Computed values

Mn₂NiCo (space group P4/mmm)
functional: r²SCAN+rVV10
remark: doubtful: it includes the strain energy of another functional's geometry
ΔH_mix relative to NiMn (Pm3̄m) and CoMn (Pm3̄m): -41.91 meV/atom

CuPt-type AlInP₂, at 2 GPa
functional: PBEsol on HSE06 bands+SOC
isotropic average of the electron mobility at T = 300 K: 331.0 cm²/Vs
basal-plane electron mobility at 300 K: 304.5 cm²/Vs
300 K electron mobility along the crystallographic c-axis: 383.9 cm²/Vs
hole mobility at 300 K averaged over x, y and z: 184.3 cm²/Vs
hole mobility in the ab plane at 300 K: 243.4 cm²/Vs
lab value: Al0.5In0.5P (alloy, F-43m): electron mobility 400 cm²/(V s) (1e+17 carriers per cm³, 300 K, n-type, Se-doped)

GaIn₂NSb₂ (space group P3m1)
functional: r²SCAN+SOC
formation enthalpy: 0.10 eV/atom

BiAu₂Cs₄Sb (space group Amm2)
functional: DFT-HSE06
remark: without LO-TO splitting
top zone-centre optical mode: 163 cm⁻¹

BeZn3Hg2S5Se (space group Cm)
functional: DFT-r2SCAN
remark: doubtful
hole eff. mass (directional harmonic avg.): 0.406 m0

SrBa₂As₂ (space group P3̄m1), biaxially strained by +1.5% in the (0001) plane
functional: AM05
volume per atom: 36.4 A^3/atom

Mg2AgSb (space group Fm-3m)
functional: PET-MAD-S 1.6+D3(BJ) (machine-learned potential)
formation enthalpy: -0.15 eV/atom

SnGe (space group P6̄m2)
functional: MS-B86bl
volume per atom: 29.3 A^3/atom

Al₂GaScInN₅ (space group Cm)
functional: r²SCAN+D3(BJ)
formation enthalpy: -1.15 eV/atom

SbGaSSe₂ (space group R3m)
functional: rVV10
formation enthalpy: -0.43 eV/atom

FePd2Cu (space group P4/mmm)
functional: DFT-r2SCAN
calculated band gap Eg: 0.00 eV

Ru₅TaSi₄ (space group P4/mmm), at 8 GPa
functional: DFT-HSE06
volume per atom: 12.5 A^3/atom

HfZr₃N₄ (space group Pmm2)
functional: DFT-PBEsol
electrical resistivity at 300 K: 15.2 micro-ohm cm

Pt₂W₅Mo (space group C2/m)
functional: DFT-PBEsol
compression modulus: 306 GPa

Ni₃CoFe₈ (space group C2/m)
functional: MEAM (force field)
remark: doubtful: the cell and its end members may not have kept one structure
ΔH_mix relative to Fe₂Co (I4/mmm) and Fe₂Ni (I4/mmm): -0.834 meV/atom

Al6AsSb5 (space group P3m1)
functional: DFT-PBEsol
frequency of the lowest Γ-point optical mode (negative values denote imaginary frequencies): 33.32 cm⁻¹
directionally averaged lattice thermal conductivity κL at 300 K: 26.30 W/(m K)
in-plane (⊥ c) lattice thermal conductivity at 300 K: 28.96 W/(m K)
average κL at 300 K (isotopically pure): 26.68 W/(m K)